the reaction CH3CH* → CH3* + CH* on Si-terminated PtSi(011) (axes b < a < c); harmonic transition-state theory on r2SCAN+rVV10//rev-vdW-DF2 (remark: the same calculation in rev-vdW-DF2 missed its lab check on barriers); base-10 logarithm of the forward reaction rate constant in s⁻¹ at 200 °C: -11.2; base-10 logarithm of the forward reaction rate constant in s⁻¹ at 300 °C: -7.0; base-10 logarithm of the forward reaction rate constant in s⁻¹ at 400 °C: -4.0
the reaction Ru(C6H6)(chd)* → Ru(cyclo[CH2CHCHCHCHCH])(C6H6)* + H* on Ru(10-15), chd: 1,3-cyclohexadiene; harmonic transition-state theory on optB88-vdW//rev-vdW-DF2 (remark: the same calculation in rev-vdW-DF2 missed its lab check on barriers; DFT didn't follow the whole path); base-10 logarithm of the forward reaction rate constant in s⁻¹ at 200 °C: 8.4; base-10 logarithm of the forward reaction rate constant in s⁻¹ at 300 °C: 9.1; base-10 logarithm of the forward reaction rate constant in s⁻¹ at 400 °C: 9.6; log10 of the reverse rate constant in s⁻¹ at 300 °C, per site at unit coverages: -10.0; log10 of the reaction probability per incident gas molecule at 300 °C: 0.0
reaction C2H4* → 2 CH2* on Ni-terminated δ-Ni2Si(100) (axes b < a < c); harmonic transition-state theory on r2SCAN+rVV10//rev-vdW-DF2 (remark: the same calculation in rev-vdW-DF2 missed its lab check on barriers); base-10 logarithm of the forward reaction rate constant in s⁻¹ at 200 °C: -5.2; base-10 logarithm of the forward reaction rate constant in s⁻¹ at 300 °C: -2.2; base-10 logarithm of the forward reaction rate constant in s⁻¹ at 400 °C: -0.1; log10 of the reverse rate constant in s⁻¹ at 300 °C, per site at unit coverages: 5.9; log10 of the reaction probability per incident gas molecule at 300 °C: -5.3
elementary step AlI₂* → AlI* + I* at the Al/Ir-terminated (110) surface of IrAl; harmonic transition-state theory on r2SCAN+rVV10//rev-vdW-DF2 (remark: the same calculation in rev-vdW-DF2 missed its lab check on barriers; DFT didn't follow the whole path); base-10 logarithm of the forward reaction rate constant in s⁻¹ at 200 °C: 11.2; base-10 logarithm of the forward reaction rate constant in s⁻¹ at 300 °C: 11.3; base-10 logarithm of the forward reaction rate constant in s⁻¹ at 400 °C: 11.5; log10 of the reverse rate constant in s⁻¹ at 300 °C, per site at unit coverages: 6.2
elementary step HCHO* → HCO* + H* at the N/Ti-terminated (100) surface of TiN; harmonic transition-state theory on optB88-vdW//rev-vdW-DF2 (remark: the same calculation in rev-vdW-DF2 missed its lab check on barriers); base-10 logarithm of the forward reaction rate constant in s⁻¹ at 200 °C: 0.7; base-10 logarithm of the forward reaction rate constant in s⁻¹ at 300 °C: 2.8; base-10 logarithm of the forward reaction rate constant in s⁻¹ at 400 °C: 4.4; log10 of the reverse rate constant in s⁻¹ at 300 °C, per site at unit coverages: 11.2; log10 of the reaction probability per incident gas molecule at 300 °C: -2.5
the reaction SiH(CH3)2* → SiHCH3* + CH3* on Ir(111); harmonic transition-state theory on RPBE//rev-vdW-DF2 (remark: the path may rise further; only an estimate, as no saddle converged; a reactant or product has no intact minimum; further bonds break past the saddle); base-10 logarithm of the forward reaction rate constant in s⁻¹ at 200 °C: 10.2; base-10 logarithm of the forward reaction rate constant in s⁻¹ at 300 °C: 10.5; base-10 logarithm of the forward reaction rate constant in s⁻¹ at 400 °C: 10.7
decomposition of adsorbed COOH to adsorbed CO and adsorbed OH on Al/Rh-terminated RhAl(110); harmonic transition-state theory on r2SCAN+rVV10//rev-vdW-DF2 (remark: the same calculation in rev-vdW-DF2 missed its lab check on barriers; the saddle is mainly another motion than the bond's breaking); base-10 logarithm of the forward reaction rate constant in s⁻¹ at 200 °C: 6.4; base-10 logarithm of the forward reaction rate constant in s⁻¹ at 300 °C: 7.6; base-10 logarithm of the forward reaction rate constant in s⁻¹ at 400 °C: 8.5; log10 of the reverse rate constant in s⁻¹ at 300 °C, per site at unit coverages: -2.3
Rh(CH₃NC(CH₃)NCH₂)* → Rh* + CH₃NC(CH₃)NCH₂* on Rh(111); harmonic transition-state theory on optB88-vdW//rev-vdW-DF2 (remark: the same calculation in rev-vdW-DF2 missed its lab check on barriers); base-10 logarithm of the forward reaction rate constant in s⁻¹ at 200 °C: 10.5; base-10 logarithm of the forward reaction rate constant in s⁻¹ at 300 °C: 11.1; base-10 logarithm of the forward reaction rate constant in s⁻¹ at 400 °C: 11.4; log10 of the reverse rate constant in s⁻¹ at 300 °C, per site at unit coverages: 9.7
SiCl* → Cl* + Si* step on silicon-terminated NiSi₂(111); harmonic transition-state theory on r2SCAN+rVV10//rev-vdW-DF2 (remark: the same calculation in rev-vdW-DF2 missed its lab check on barriers; the barrier may be too low, as DFT didn't follow the whole path); base-10 logarithm of the forward reaction rate constant in s⁻¹ at 200 °C: 8.5; base-10 logarithm of the forward reaction rate constant in s⁻¹ at 300 °C: 9.2; base-10 logarithm of the forward reaction rate constant in s⁻¹ at 400 °C: 9.7; log10 of the reverse rate constant in s⁻¹ at 300 °C, per site at unit coverages: 4.5
SiCl₃I* → SiCl₂I* + Cl* on the Si-terminated (101̄1) surface of hexagonal MoSi₂; harmonic transition-state theory on rev-vdW-DF2 (remark: this method missed its lab check on barriers; the surface itself rearranges); base-10 logarithm of the forward reaction rate constant in s⁻¹ at 200 °C: 4.0; base-10 logarithm of the forward reaction rate constant in s⁻¹ at 300 °C: 5.5; base-10 logarithm of the forward reaction rate constant in s⁻¹ at 400 °C: 6.6; log10 of the reverse rate constant in s⁻¹ at 300 °C, per site at unit coverages: -4.0; log10 of the reaction probability per incident gas molecule at 300 °C: -6.9
(CH₃)₂NNH₂* dissociation to N(CH₃)₂* + NH₂* on β-Mo₂N(001) (Mo/N termination); harmonic transition-state theory on optB88-vdW//rev-vdW-DF2 (remark: the same calculation in rev-vdW-DF2 missed its lab check on barriers); base-10 logarithm of the forward reaction rate constant in s⁻¹ at 200 °C: 11.9; base-10 logarithm of the forward reaction rate constant in s⁻¹ at 300 °C: 12.2; base-10 logarithm of the forward reaction rate constant in s⁻¹ at 400 °C: 12.3; log10 of the reverse rate constant in s⁻¹ at 300 °C, per site at unit coverages: -5.2; log10 of the reaction probability per incident gas molecule at 300 °C: 0.0
elementary step CH₂CHCHC* → CHCHCHC* + H* at the Al/Sc-terminated (111) surface of Al₃Sc; harmonic transition-state theory on r2SCAN+rVV10//rev-vdW-DF2 (remark: the same calculation in rev-vdW-DF2 missed its lab check on barriers); base-10 logarithm of the forward reaction rate constant in s⁻¹ at 200 °C: 5.0; base-10 logarithm of the forward reaction rate constant in s⁻¹ at 300 °C: 6.4; base-10 logarithm of the forward reaction rate constant in s⁻¹ at 400 °C: 7.4; log10 of the reverse rate constant in s⁻¹ at 300 °C, per site at unit coverages: 2.1
the reaction Mo(C6H6)* → Mo(cyclo[CCHCHCHCHCH])* + H* on Mo(111); harmonic transition-state theory on r2SCAN+rVV10//rev-vdW-DF2 (remark: the same calculation in rev-vdW-DF2 missed its lab check on barriers); base-10 logarithm of the forward reaction rate constant in s⁻¹ at 200 °C: 5.3; base-10 logarithm of the forward reaction rate constant in s⁻¹ at 300 °C: 6.6; base-10 logarithm of the forward reaction rate constant in s⁻¹ at 400 °C: 7.4; log10 of the reverse rate constant in s⁻¹ at 300 °C, per site at unit coverages: 3.4
reaction Ti(C2H5)CpCl2* → Ti(C2H4)CpCl2* + H* on Al-terminated Al3Ti(110); harmonic transition-state theory on optB88-vdW//rev-vdW-DF2 (remark: the same calculation in rev-vdW-DF2 missed its lab check on barriers; a bond is so stretched that an adsorbate may be little more than its pieces; the barrier may be too low, as DFT didn't follow the whole path; the barrier may be far too high, as the path may not begin at the reactant's lowest pose); base-10 logarithm of the forward reaction rate constant in s⁻¹ at 200 °C: 3.9; base-10 logarithm of the forward reaction rate constant in s⁻¹ at 300 °C: 5.4; base-10 logarithm of the forward reaction rate constant in s⁻¹ at 400 °C: 6.5
reaction chd* → cyclo[CH2CHCHCHCHCH]* + H* on Al-terminated γ-TiAl(110), chd: 1,3-cyclohexadiene; harmonic transition-state theory on RPBE//rev-vdW-DF2 (remark: the reactant is unbound in this method, so this means little); base-10 logarithm of the forward reaction rate constant in s⁻¹ at 200 °C: 3.3; base-10 logarithm of the forward reaction rate constant in s⁻¹ at 300 °C: 4.8; base-10 logarithm of the forward reaction rate constant in s⁻¹ at 400 °C: 5.9
elementary step *SiH₂N(C(CH₃)(NCH(CH₃)₂))(CH(CH₃)₂) → *SiHN(C(CH₃)(NCH(CH₃)₂))(CH(CH₃)₂) + *H on the Co/Si termination of CoSi₂(110); harmonic transition-state theory on optB88-vdW//rev-vdW-DF2 (remark: the same calculation in rev-vdW-DF2 missed its lab check on barriers); base-10 logarithm of the forward reaction rate constant in s⁻¹ at 200 °C: 11.2; base-10 logarithm of the forward reaction rate constant in s⁻¹ at 300 °C: 11.7; base-10 logarithm of the forward reaction rate constant in s⁻¹ at 400 °C: 12.0; log10 of the reverse rate constant in s⁻¹ at 300 °C, per site at unit coverages: 11.2
loss of one H atom from adsorbed CH₂C(O)CHCO to the Co(0001) surface, leaving CHC(O)CHCO* and H*; harmonic transition-state theory on rev-vdW-DF2 (remark: this method missed its lab check on barriers); base-10 logarithm of the forward reaction rate constant in s⁻¹ at 200 °C: 6.2; base-10 logarithm of the forward reaction rate constant in s⁻¹ at 300 °C: 7.4; base-10 logarithm of the forward reaction rate constant in s⁻¹ at 400 °C: 8.3; log10 of the reverse rate constant in s⁻¹ at 300 °C, per site at unit coverages: 9.1
surface reaction Al(N(CH₃)₂)3Cl(ads) → Al(N(CH₃)₂)2Cl(ads) + N(CH₃)₂(ads) on CoAl(110) with mixed Al/Co termination; harmonic transition-state theory on r2SCAN+rVV10//rev-vdW-DF2 (remark: the same calculation in rev-vdW-DF2 missed its lab check on barriers; the program warned about an electronic state; the slab's lower magnetic state isn't used); base-10 logarithm of the forward reaction rate constant in s⁻¹ at 200 °C: 9.6; base-10 logarithm of the forward reaction rate constant in s⁻¹ at 300 °C: 10.1; base-10 logarithm of the forward reaction rate constant in s⁻¹ at 400 °C: 10.4; log10 of the reverse rate constant in s⁻¹ at 300 °C, per site at unit coverages: 4.4
the reaction CH3C(CH2)CH2* → tmm* + H* on Al-terminated RuAl(100), tmm: trimethylenemethane; harmonic transition-state theory on RPBE//rev-vdW-DF2; base-10 logarithm of the forward reaction rate constant in s⁻¹ at 200 °C: 2.4; base-10 logarithm of the forward reaction rate constant in s⁻¹ at 300 °C: 4.1; base-10 logarithm of the forward reaction rate constant in s⁻¹ at 400 °C: 5.4; log10 of the reverse rate constant in s⁻¹ at 300 °C, per site at unit coverages: 3.5
SiHF₃* → SiF₃* + H* on the Si/Ti-terminated C54-TiSi₂(131) surface (lattice parameters a < b < c); harmonic transition-state theory on r2SCAN+rVV10//rev-vdW-DF2 (remark: the same calculation in rev-vdW-DF2 missed its lab check on barriers; no saddle, as the path falls straight to the products); base-10 logarithm of the forward reaction rate constant in s⁻¹ at 200 °C: 12.5; base-10 logarithm of the forward reaction rate constant in s⁻¹ at 300 °C: 12.5; base-10 logarithm of the forward reaction rate constant in s⁻¹ at 400 °C: 12.5; log10 of the reverse rate constant in s⁻¹ at 300 °C, per site at unit coverages: 10.0; log10 of the reaction probability per incident gas molecule at 300 °C: 0.0
reaction Nb(Cp)* → Nb(cyclo[CCHCHCHCH])* + H* on Si-terminated NbSi2(10-12); harmonic transition-state theory on r2SCAN+rVV10//rev-vdW-DF2 (remark: the same calculation in rev-vdW-DF2 missed its lab check on barriers; the barrier may be too low, as DFT didn't follow the whole path); base-10 logarithm of the forward reaction rate constant in s⁻¹ at 200 °C: -3.8; base-10 logarithm of the forward reaction rate constant in s⁻¹ at 300 °C: -1.0; base-10 logarithm of the forward reaction rate constant in s⁻¹ at 400 °C: 1.0; log10 of the reverse rate constant in s⁻¹ at 300 °C, per site at unit coverages: 0.1
the reaction Hf(NH2)Cl2* → Hf(NH2)Cl* + Cl* on Hf/N-terminated HfN(100); harmonic transition-state theory on RPBE//rev-vdW-DF2; base-10 logarithm of the forward reaction rate constant in s⁻¹ at 200 °C: 9.4; base-10 logarithm of the forward reaction rate constant in s⁻¹ at 300 °C: 9.9; base-10 logarithm of the forward reaction rate constant in s⁻¹ at 400 °C: 10.3
reaction Ta(N(CH3)2)5(NH2)* → Ta(N(CH3)2)5* + NH2* on N-terminated ε-TaN(10-11); harmonic transition-state theory on rev-vdW-DF2 (remark: this method missed its lab check on barriers); base-10 logarithm of the forward reaction rate constant in s⁻¹ at 200 °C: 4.4; base-10 logarithm of the forward reaction rate constant in s⁻¹ at 300 °C: 5.8; base-10 logarithm of the forward reaction rate constant in s⁻¹ at 400 °C: 6.8; log10 of the reverse rate constant in s⁻¹ at 300 °C, per site at unit coverages: -6.1
Br loss from SiBr₂I* to give SiBrI* and Br* on the Si-terminated (210) facet of HfSi (axis convention b < c < a); harmonic transition-state theory on optB88-vdW//rev-vdW-DF2 (remark: the same calculation in rev-vdW-DF2 missed its lab check on barriers); base-10 logarithm of the forward reaction rate constant in s⁻¹ at 200 °C: 12.0; base-10 logarithm of the forward reaction rate constant in s⁻¹ at 300 °C: 12.1; base-10 logarithm of the forward reaction rate constant in s⁻¹ at 400 °C: 12.2; log10 of the reverse rate constant in s⁻¹ at 300 °C, per site at unit coverages: 7.8
cyclo[CH(SiCl₂)CHCHCHCH]* + * → cyclo[CH(SiCl)CHCHCHCH]* + Cl* on CoSi(100) (Co/Si-terminated); harmonic transition-state theory on optB88-vdW//rev-vdW-DF2 (remark: the same calculation in rev-vdW-DF2 missed its lab check on barriers); base-10 logarithm of the forward reaction rate constant in s⁻¹ at 200 °C: 8.9; base-10 logarithm of the forward reaction rate constant in s⁻¹ at 300 °C: 9.4; base-10 logarithm of the forward reaction rate constant in s⁻¹ at 400 °C: 9.8; log10 of the reverse rate constant in s⁻¹ at 300 °C, per site at unit coverages: 9.8
CHNH_ads → CNH_ads + H_ads step on the Ru/Si-terminated surface of CsCl-type RuSi(110); harmonic transition-state theory on r2SCAN+rVV10//rev-vdW-DF2 (remark: the same calculation in rev-vdW-DF2 missed its lab check on barriers); base-10 logarithm of the forward reaction rate constant in s⁻¹ at 200 °C: 6.2; base-10 logarithm of the forward reaction rate constant in s⁻¹ at 300 °C: 7.4; base-10 logarithm of the forward reaction rate constant in s⁻¹ at 400 °C: 8.2; log10 of the reverse rate constant in s⁻¹ at 300 °C, per site at unit coverages: 5.1
Al–ligand bond scission in Al(CH₃CH(CH₂)CH₃)F* yielding AlF* and CH₃CH(CH₂)CH₃* on the Al/Ni-terminated (110) surface of NiAl; harmonic transition-state theory on rev-vdW-DF2 (remark: this method missed its lab check on barriers); base-10 logarithm of the forward reaction rate constant in s⁻¹ at 200 °C: 4.1; base-10 logarithm of the forward reaction rate constant in s⁻¹ at 300 °C: 5.5; base-10 logarithm of the forward reaction rate constant in s⁻¹ at 400 °C: 6.6; log10 of the reverse rate constant in s⁻¹ at 300 °C, per site at unit coverages: 11.4
surface reaction CH₃OH(ads) + Cl(ads) → CH₃O(ads) + HCl(ads) on W(110); harmonic transition-state theory on rev-vdW-DF2 (remark: this method missed its lab check on barriers); log10(k_f/s⁻¹) at 200 °C, per site at unit coverages: 0.8; log10(k_f/s⁻¹) at 300 °C, per site at unit coverages: 3.2; log10(k_f/s⁻¹) at 400 °C, per site at unit coverages: 4.9; log10 of the reverse rate constant in s⁻¹ at 300 °C, per site at unit coverages: 9.4
reaction H₂* + Br* → HBr* + H* on Si-terminated TaSi₂(101̄2); harmonic transition-state theory on optB88-vdW//rev-vdW-DF2 (remark: the same calculation in rev-vdW-DF2 missed its lab check on barriers; a lower path, on which other bonds change too, may exist); log10(k_f/s⁻¹) at 200 °C, per site at unit coverages: -3.5; log10(k_f/s⁻¹) at 300 °C, per site at unit coverages: -1.2; log10(k_f/s⁻¹) at 400 °C, per site at unit coverages: 0.4; log10 of the reverse rate constant in s⁻¹ at 300 °C, per site at unit coverages: 9.2